Computed values

Task: estimate the DFT-HSE06 result for one added water molecule (whole or as two hydroxyls) in amorphous In-Ga-Zn oxide (In:Ga:Zn = 1:1:4) (at a site beside a void where it rests at charge 0 as two hydroxyls, with O bonded to In at 2.12 Å, In at 2.23 Å, and O bonded to Zn at 1.97 Å, In at 2.20 Å, Zn at 2.43 Å) (remark: a learned potential made the glass; not checked against measurements, and a related check on crystals missed; one site in one model; includes a lasting rearrangement of the glass).
Answer: E(2 OH) − E(intact molecule) -0.57 eV

Task: estimate the r2SCAN ΔSCF on r2SCAN+rVV10 geometries result for an O atom (bonded to C, and to Si of the surface; O-C 1.39 Å, O-surface Si 1.75 Å) of intact adsorbed W(CO)6 on bare CoSi2(111), ending in a Si-Co-Si trilayer (coverage 0.91 per nm²) (remark: its lab check passed, but had no case like this; partly dissociated, with a bond stretched by over 18%; at best metastable, as a reacted form is lower).
Answer: O 1s BE (vs. E<sub>F</sub>, one-point calibration to experiment) 530.93 eV

Task: estimate the rev-vdW-DF2//r2SCAN+rVV10 result for the etch step (*Si)2(*SiF)SiF → the surface without it + SiF2(g) (SiF2 leaving, with its neighbour's F; once the site has reacted with 1 F2) on clean p(2×2)-reconstructed Si(100) surface with buckled dimers (1.18 nm² cell) (remark: r2SCAN+rVV10 missed its lab check on desorption; for the first to leave a perfect terrace; other bonds change too).
Answer: energy change of reaction through to fully separated products 4.08 eV

Task: estimate the PBEsol ΔSCF on r2SCAN+rVV10 geometries result for a C atom (in C6H6N; bonded to N and 2 C) of the adsorbed product of the step OH* + aniline → NHPh* + H2O on hydroxylated (010) face of beta-Ga<sub>2</sub>O<sub>3</sub> bearing 5.8 terminal and 5.8 bridging OH groups per square nanometer (coverage 0.73 per nm²) (remark: not checked against measurements; the product may have lower forms).
Answer: C 1s core-level shift relative to C bonded to N and 2 C in gas-phase aniline -1.36 eV

Q: What does rev-vdW-DF2 give for the reaction CH2C* → CHC* + H* on Ir(111) precovered with 3.9 I per nm² (1.03 nm² cell) (remark: this method missed its lab check on clean surfaces' barriers)?
A: The E<sub>a</sub> from the adsorbed reactant is 1.53 eV, the activation energy of the reverse reaction from the separately adsorbed products is 0.64 eV and the transition-state energy relative to that on the clean surface, both referenced to the gas phase is 0.51 eV.

Task: estimate the scalar-relativistic r2SCAN result for an isolated system of one neutral lithium atom and one neutral indium atom (lowest electronic state found, positive if the In end is positive).
Answer: dipole moment with the atoms 0.1 Å apart -0.48 D, dipole moment with the atoms 0.125 Å apart -0.54 D, dipole moment with the atoms 0.15 Å apart -0.57 D, dipole moment with the atoms 0.2 Å apart -0.51 D, dipole moment with the atoms 0.25 Å apart -0.57 D and dipole moment with the atoms 0.3 Å apart -0.66 D

Q: What does PBEsol + transition-state theory with r2SCAN vibrations give for Si vacancy in Rh2Si (Pnma) (remark: the same calculation in r2SCAN missed its lab check on diffusion in compounds; a lower path may exist)?
A: The lg D of the migrating defect in the [001] direction (c axis), D in cm² s⁻¹, 300 °C is -28.3.

Task: estimate the HSE06 on r2SCAN geometries result for a Zn atom (bonded to 4 O at 1.93 to 1.97 Å) in amorphous multicomponent oxide with In, Ga and Zn cations in a mole ratio of 1:3:6 (defect-free, quenched sample 3) (remark: such values missed their lab check; a learned potential made the glass).
Answer: nuclear quadrupole coupling constant C_Q of ⁶⁷Zn 13.2 MHz

Q: What does rev-vdW-DF2 give for dissociation of adsorbed SiHOC(CH<sub>3</sub>)(CHC(CH<sub>3</sub>)(O)) into adsorbed SiOC(CH<sub>3</sub>)(CHC(CH<sub>3</sub>)(O)) and an adsorbed H atom on the (321) surface of Mo?
A: The silicon-hydrogen distance in the activated complex (bond being broken) is 2.00 Å, the imaginary frequency of the transition state (magnitude, rigid slab) is 530 cm⁻¹, the net Bader charge of the adsorbate at the transition state is -1.37 e and the ZPVE correction to the forward barrier height is -0.06 eV.

Q: What does PBE0-D3(BJ) give for gaseous [BMe3]2?
A: The B-C bond distance, center to ligand is 1.568 Å, the central B atomic charge from intrinsic atomic orbitals is 0.40 e, the central-atom B charge from Bader charge analysis is 2.01 e and the r(M···M) between the two central atoms is 3.673 Å.

Q: What does DFT-r2SCAN give for an O atom (bonded to 2 In and 2 Zn; 3.36 Å from the defect) at an O vacancy holding one H (charge +1; as H on metal; the missing O was bonded to 1 Ga and 2 Zn; nearest metals Ga at 1.8 Å, Zn at 2.0 Å, Zn at 2.5 Å, Zn at 3.5 Å and Zn at 3.7 Å) in amorphous multicomponent oxide with In, Ga and Zn cations in a mole ratio of 1:1:2 (remark: not checked against measurements; a learned potential made the glass; without the cell's charged background, about 0.2 eV higher per unit of positive charge; with the core hole its sign may differ)?
A: The initial-state contribution to the O 1s binding energy shift from the average over O atoms in the defect-free film is -0.40 eV and the initial-state O 1s core-level shift (CLS) from the same atom's binding energy in the pristine structure is 0.17 eV.

Task: estimate the r2SCAN with a full core hole result for an O atom (neighbours Ga at 1.82 Å (which has 4 O), Ga at 1.86 Å (4 O), In at 2.06 Å (6 O)) in amorphous InGaZnO<sub>4</sub> (a-InGaZnO<sub>4</sub>) (defect-free, quenched sample 3, 1 eV broadening, energy scale calibrated to ZnO's measured peak) (remark: such values missed their lab check; a learned potential made the glass).
Answer: leading-edge position of the O K-edge XAS at σ<sub>abs</sub> = 0.25 Mb 532.52 eV, intensity-weighted mean energy of the O K-edge absorption (528–548 eV) 539.01 eV, location of the 1st of 2 maxima in the O K-edge absorption cross-section 537.9 eV and position of the 2nd of 2 oxygen K-edge absorption peaks 545.9 eV

Task: estimate the r2SCAN+rVV10 result for the 180° domain wall on (31-40) in wurtzite CdS (an IDB* with a kink every 3½ cells, whose step moves those kinks, at +3% biaxial strain across the polar axis) (remark: not checked against measurements).
Answer: DW energy 99.3 mJ/m², domain-wall migration barrier per unit area 31.8 mJ/m², threshold field for barrier-free displacement of the whole domain wall at 0 K 13 MV/cm and ΔP across the domain wall 93.7 μC cm⁻²

Task: estimate the r2SCAN+rVV10 result for initially clean NiSi(010) (Pnma setting, b the shortest axis) after adsorption of 0.9 H/nm² (1.13 nm² cell) (remark: from a provisional projection; the starting surface has a lower form).
Answer: mean ICOHP prior to modification of the retained back-bonds to Ni and Si neighbours, for surface Si later bound to 1 newly introduced H -2.53 eV and avg. ICOHP of intact Si–Ni/Si–Si back bonds, after modification, surface Si with 1 added H -2.35 eV

Q: What does PBE0-D3(BJ) give for the gas-phase reaction NbFCl4 → NbCl4 + F?
A: The Nb-L bond length in the reactant (L = leaving ligand, bound through F) is 1.864 Å, the Σ(Wiberg-Mayer bond orders) to the leaving ligand is 0.81, the k<sub>rel</sub> (relaxed force constant) of the bond undergoing dissociation is 401 N/m, the q<sub>Bader</sub>(leaving ligand) in the reactant is -0.63 e and the electronic bond dissociation energy without fragment relaxation is 496 kJ/mol.

Q: What does r2SCAN on HSE06 geometries give for a S substitutional on O in cubic indium sesquioxide (charge +3, spin 1/2, about C1 symmetry, nucleus: In with 6 O at 2.11 to 2.22 Å, 4.84 Å from the atom with the most spin) (remark: this charge is never the stable one)?
A: The ¹¹⁵In nuclear quadrupole coupling constant is -102 MHz and the spin density integrated over the atom's Voronoi cell is 0.001 electrons.